Simulation summary

* monoclinic HfO$_{2}$, space group P21/c, with Ce substituted on 12.5% of the cation sublattice, epitaxially strained to the (001) plane of the polar phase at +2% biaxial strain, in its own lowest-energy orientation, single Hf$_{28}$Ce$_{4}$O$_{64}$ SQS: r2SCAN+rVV10 half the trace of the in-plane stress tensor (tensile positive) 0.3 GPa
* Hf$_{0.5}$Zr$_{0.5}$O$_{2}$ with the tetragonal P42/nmc structure, epitaxially strained to the (101) plane of the polar phase at +2% biaxial strain, in its own lowest-energy orientation, single Hf$_{16}$Zr$_{16}$O$_{64}$ SQS: r2SCAN+rVV10 (remark: the tetragonal cell is distorted, and is tetragonal only on average) half the trace of the in-plane stress tensor (tensile positive) 2.0 GPa